Computed values

* HfTiV6 (space group P21/m), 2 + 2 superlattice: DFT-r2SCAN mean interatomic distance between titanium and its 13 nearest neighbouring atoms 2.961 Å, mean interatomic distance between hafnium and its 13 nearest neighbouring atoms 2.987 Å